Task: estimate the r2SCAN+rVV10 result for a surface Hf atom (bonded to 6 O, and to N of the adsorbate; 1.8 Å below the adsorbate-free surface's top heavy atom) beside the adsorbed product of the step O-Zr(C5H5)(NMe2)2* + H2O → O-Zr(C5H5)(NMe2)(OH)* + HNMe2 (earlier: ZrCp(NMe2)3 binds at O-H and loses NMe2 as HNMe2) on surface-hydroxylated m-HfO₂(-111) (2.3 OH_t and 2.3 OH_br per nm²) (θ = 0.76 nm⁻²) (remark: the product may have lower forms).
Answer: shortest bond length Hf-O 2.09 Å, longest bond length Hf-O 2.27 Å and bond length Hf-N (to the adsorbate) 2.42 Å

Q: What does r2SCAN+rVV10 give for a Hf atom (in C4H13HfO4; bonded to 4 O, and to 2 O of the surface) of reacted Hf(OMe)4 (turned into C4H13HfO4 (with H from the slab, on O)) on a-SiO₂ terminated by OSi(CH3)3 (2.1 nm⁻²) and OH (2.1 nm⁻²) (θ = 0.69 nm⁻²) (remark: one small patch, and a learned potential made the glass; the surface is metastable, as it has a lower form; other products may be lower)?
A: The shortest bond length Hf-O is 1.93 Å, the longest bond length Hf-O is 2.37 Å, the shortest bond length Hf-O (to the surface) is 2.08 Å, the longest bond length Hf-O (to the surface) is 2.43 Å and the height above the adsorbate-free surface's top heavy atom is -1.9 Å.